We ran r2SCAN+rVV10 on the band of the rock of CH3 bonded to O (2 modes per cell) at the reacting site after the step O-H* + SiMe3(OMe) → O-SiMe2(OMe)* + CH4 on amorphous SiO2 surface model (OH coverage = 4.1 nm⁻²) (supercell cross-section 1.5 nm²) (remark: such values missed their lab check in r2SCAN+rVV10; one small patch, and a learned potential made the glass; the product may have lower forms) and found that its ω_harm (intensity-weighted mean) is 1195 cm-1 and its vibrational wavenumber in the harmonic approximation with hydrogen exchanged for deuterium is 925 cm-1.